Simulation summary

compound & space group & theory & reflectance (450 nm) [%] & reflectance (550 nm) [%] & reflectance (633 nm) [%] & reflectance (650 nm) [%] \\
\hline
PtIrSc₂ & Fm3̄m, No. 225 & r2SCAN meta-GGA & 24 & 48 & 66 & 68 \\
La2ScRh3Ge4 & P-4m2 & r2SCAN meta-GGA & 41 & 45 & 50 & 52 \\
Li3TbBi2 & P-3m1 & r2SCAN meta-GGA & 45 & 42 & 46 & 47 \\
FePrSi & P4/nmm, No. 129 & r2SCAN meta-GGA & 42 & 43 & 46 & 47 \\
TlK₂As & Pbcm, No. 57 & r2SCAN+rVV10 & 36 & 36 & 32 & 32 \\
osmium disilicide & C2/m, No. 12 & r2SCAN meta-GGA & 45 & 42 & 40 & 40 \\
Zn₃Pt₄La₂Ge & P4̄m2, No. 115 & r2SCAN meta-GGA & 47 & 51 & 54 & 55 \\
IrCo₃ & Pmmn, No. 59 & r2SCAN meta-GGA & 67 & 66 & 65 & 65 \\
MoTi₂B₂ & P4/mbm, No. 127 & r2SCAN meta-GGA & 51 & 48 & 50 & 52 \\
ordered YMg₀.₈Zn₀.₂ & P4/mmm, No. 123 & r2SCAN meta-GGA & 52 & 53 & 54 & 54 \\
Y₂SrS₃ & Immm, No. 71 & r2SCAN meta-GGA & 4 & 45 & 72 & 75 \\
In₄Au₃ & C2/m, No. 12 & r2SCAN meta-GGA & 78 & 74 & 70 & 70 \\
Ga₆CuCa₂ & P3̄m1, No. 164 & r2SCAN meta-GGA & 62 & 65 & 69 & 70 \\
CuCeGe & P6₃/mmc, No. 194 & r2SCAN meta-GGA & 39 & 45 & 51 & 51 \\
Ta4GeB2As & P-6m2 & r2SCAN meta-GGA & 44 & 48 & 52 & 53 \\
Cu₅Pd₆Ti & Cmmm, No. 65 & r2SCAN meta-GGA & 64 & 67 & 65 & 65 \\
CuPt₈La₃ & R3m, No. 160 & r2SCAN meta-GGA & 51 & 54 & 51 & 51 \\
Rh12Ir3Cu & P4/mmm & r2SCAN meta-GGA & 76 & 81 & 81 & 81 \\
Sn₂Pt₉Pd & P4/mmm, No. 123 & r2SCAN meta-GGA & 56 & 62 & 65 & 65 \\
YTaFe2 & P4/mmm & r2SCAN meta-GGA & 51 & 47 & 50 & 51 \\
Zn₂Pt₃Ti₂ & R3̄m, No. 166 & r2SCAN meta-GGA & 46 & 45 & 51 & 52 \\
Cu3Ga & P63/mmc & r2SCAN meta-GGA & 47 & 58 & 82 & 84 \\
Sn₄Pt₃RhLa₂ & P4̄m2, No. 115 & r2SCAN meta-GGA & 39 & 51 & 51 & 51 \\
Ag₂Ca₂SrGe₂ & R3̄m, No. 166 & r2SCAN meta-GGA & 53 & 52 & 46 & 44 \\
InAu₄Zr & Cmmm, No. 65 & r2SCAN meta-GGA & 52 & 56 & 53 & 53 \\
IrRhFe₆ & P4/mmm, No. 123 & r2SCAN meta-GGA & 50 & 59 & 61 & 61 \\
GaPtNb₆ & I4/mmm, No. 139 & r2SCAN meta-GGA & 56 & 59 & 62 & 63 \\
Ni₃La & R3̄m, No. 166 & r2SCAN meta-GGA & 55 & 52 & 56 & 57 \\
Sn₂AgLa₈ & C2/m, No. 12 & r2SCAN meta-GGA & 53 & 56 & 58 & 58 \\
GaZn₃La & I4mm, No. 107 & r2SCAN meta-GGA & 55 & 55 & 53 & 52 \\
Zr3Ir7Si4 & C2/m & r2SCAN meta-GGA & 50 & 50 & 50 & 51 \\
SnPdRhSc & F4̄3m, No. 216 & r2SCAN meta-GGA & 40 & 37 & 41 & 45 \\